| crystal | space group | case | method | work function Φ [eV] |
|---|---|---|---|---|
| hexagonal La5Ru19P12 | P-62m, no. 189 | (21-30) slab, RuP-terminated, with LaRuP beneath | r2SCAN meta-GGA | 4.19 |
| triclinic BaV8O16 | P-1, no. 2 | (0 0 1) slab, terminated by 2 O, with 2 O and 2 V beneath | r2SCAN meta-GGA | 5.85 |
| Cu3Au-type Ni3In | - | (1 1 1) slab, Ni3In-terminated, with Ni3In beneath | r2SCAN meta-GGA | 4.61 |
| Sr2YRh4Sn3 | P-4m2 | (101) surface, ending in Sr over YRh | r2SCAN meta-GGA | 2.61 |
| CaAu5Zn | I-4m2 | (110) surface, ending in half a plane of Au over AuZn | r2SCAN meta-GGA | 4.85 |
| tetragonal Cu2ZnGaTe4 | I-42m, no. 121 | (1 1 0) slab, ZnGaTe2-terminated, with Cu2Te2 beneath | r2SCAN+rVV10 | 5.00 |
| ZrPtGe | Pnma | (001) surface, ending in Pt over Ge | r2SCAN meta-GGA | 4.46 |
| hP12-WB2 | P63/mmc | (0001) surface, ending in W over B | r2SCAN meta-GGA | 4.82 |
| hexagonal Zr5GaSn3 | P6_3/mcm, no. 193 | (10-11) slab, terminated by a half-occupied layer of Zr2Ga, with Sn beneath | r2SCAN meta-GGA | 3.78 |
| Sc5Ir4Si10 | P4/mbm | (210) surface, ending in half a plane of Si over Ir (out of ScIr2), Si, ScSi, ScSi, half a plane of Si and Si | r2SCAN meta-GGA | 4.73 |
| monoclinic ordered Ba0.5Ca0.5Sb2 | Pm, no. 6 | (0 0 1) slab, terminated by a half-occupied layer of Ba, with Sb beneath | r2SCAN+rVV10 | 1.70 |
| rhombohedral CsYbS2 | R-3m, no. 166 | (10-11) slab, terminated by a half-occupied layer of Cs, with S beneath | r2SCAN+rVV10 | 3.82 |
| Y2Ir3Si5 | Ibam | (021) surface, ending in Y2Ir3Si5 over Y2Ir3Si5 | r2SCAN meta-GGA | 4.26 |
| LaCu13 | Fm-3c | (111) surface, ending in 3 Cu over La | r2SCAN meta-GGA | 3.85 |
| tetragonal SmCoGa5 | P4/mmm, no. 123 | (0 0 1) slab, SmGa-terminated, with 2 Ga beneath | r2SCAN meta-GGA | 3.29 |
| tetragonal TiTaGe2Sb2 | P4mm, no. 99 | (0 0 1) slab, Sb-terminated, with Ti beneath | r2SCAN meta-GGA | 4.84 |
| NiV2S4 | C2/m | (40-1) surface, ending in S over V | r2SCAN meta-GGA | 5.50 |
| Sc3P2 | Pnma | (001) surface, ending in half a plane of P over Sc, Sc, P, Sc, Sc, P, Sc, Sc and 2 P | r2SCAN meta-GGA | 3.54 |
| orthorhombic Y4CS2 | Cmmm, no. 65 | (0 1 0) slab, terminated by a half-occupied layer of Y2C, with Y beneath | r2SCAN meta-GGA | 2.77 |
| orthorhombic Y7In3N2 | Cmmm, no. 65 | (0 1 0) slab, Y-terminated, with In beneath | r2SCAN meta-GGA | 3.20 |
| rhombohedral Sc4SeS2 | R-3m, no. 166 | (0001) slab, Sc-terminated, with S beneath | r2SCAN meta-GGA | 4.03 |
| tetragonal V4MoFe | P4/mmm, no. 123 | (0 0 1) slab, Fe-terminated, with V beneath | r2SCAN meta-GGA | 4.03 |
| C15 YRh2 | - | (1 0 0) slab, terminated by a half-occupied layer of Y, with 2 Rh beneath | r2SCAN meta-GGA | 3.61 |
| C15 YFe2 | - | (1 1 1) slab, terminated by a half-occupied layer of Fe, with Y beneath | r2SCAN meta-GGA | 2.84 |
| SrZn2AlGe | Imm2 | (011) surface, ending in half a plane of Sr over Al | r2SCAN meta-GGA | 2.50 |
| orthorhombic La5V3O7Se6 | Pmmn, no. 59 | (0 1 0) slab, O-terminated, with LaOSe beneath | r2SCAN meta-GGA | 3.91 |
| hexagonal MgAu2Ga | P6_3/mmc, no. 194 | (0001) slab, Mg-terminated, with Au beneath | r2SCAN meta-GGA | 3.27 |
| hexagonal V4ZnGeC2 | P-6m2, no. 187 | (10-10) slab, terminated by Ge (out of V2Ge), with 2 V (out of V2Zn) and 2 C beneath | r2SCAN meta-GGA | 3.99 |
| cubic VPt3 | Pm-3m, no. 221 | (1 0 0) slab, VPt-terminated, with 2 Pt beneath | r2SCAN meta-GGA | 5.03 |
| shandite-type Pd3Pb2Se2 | - | (0001) slab, terminated by a half-occupied layer of Pb, with Se beneath | r2SCAN meta-GGA | 4.51 |
| tetragonal ordered NbW0.25Mo0.75 | P4/mmm, no. 123 | (0 0 1) slab, Mo-terminated, with Nb and W beneath | r2SCAN meta-GGA | 3.76 |
| monoclinic Ag2HgGeTe3S | Cm, no. 8 | (1 1 0) slab, terminated by a half-occupied layer of Te, with Ag beneath | r2SCAN+rVV10 | 5.51 |